Calculated properties

r²SCAN+rVV10 gives the reaction N-H* + TiF4 → N-TiF3* + HF (first ligand exchange) on β-Si3N4(0001) with 6.0 NH2 and 6.0 NH per nm² (1.50 nm² cell) a highest occupied orbital energy E_HOMO of the reacted slab (vacuum level at zero, any gaseous product desorbed) of -4.90 eV, a slab LUMO energy relative to vacuum after the reaction step (any gaseous product removed) of -2.90 eV and an outward dipole moment change Δμ per cell after the reaction step, relative to the surface before it, excluding any gas-phase product of -0.54 e Å. r²SCAN+rVV10 predicts that the reaction O-H* + Si(OEt)4 + MeNH2 → O-Si(OEt)3* + EtOH + MeNH2 (first ligand exchange) on (101) face of α-cristobalite (SiO2) bearing 4.9 single silanols (≡Si–OH) per square nanometre (1.63 nm² surface cell) has a highest occupied level of the slab relative to the vacuum level before the reaction of -8.31 eV, a slab LUMO energy relative to vacuum before the reaction step of -1.60 eV, a highest occupied orbital energy E_HOMO of the reacted slab (vacuum level at zero, any gaseous product desorbed) of -7.03 eV and a slab LUMO energy relative to vacuum after the reaction step (any gaseous product removed) of -0.87 eV. r²SCAN+rVV10 predicts that the etch step (*Ge)(*GeH)2GeH → the surface without it + GeH2(g) (GeH2 leaving, with its neighbour's H) on Ge(110), with one H on each top Ge atom (1.36 nm² cell) (remark: its k-points omit Γ, so the gap may be too wide) has a highest occupied level of the slab relative to the vacuum level before reaction of -4.97 eV and a lowest unoccupied level of the slab relative to the vacuum level before reaction of -2.84 eV. r²SCAN+rVV10 predicts that the etch step (*Si)2SiBr2 + HF(g) → (*Si)SiBr2F + *SiH (HF breaking the Si-Si back bond; once the site has reacted with 1 Br2) on Br-terminated Si(100)-(2×1) (one Br per dimer atom) (1.18 nm² supercell) (remark: includes the strain of a crowded layer; its k-points omit Γ, so the gap may be too wide; one ligand starts as a bridge to another atom) has a highest occupied level of the slab relative to the vacuum level before reaction of -5.82 eV and a lowest unoccupied level of the slab relative to the vacuum level before reaction of -4.41 eV.